Computed values

## galaxite (manganese aluminate)
LDA+U results
largest spin moment on one atom: 4.514 μB
experimental value: ordered moment 3.7 μB (spinel, for Mn, neutron diffraction)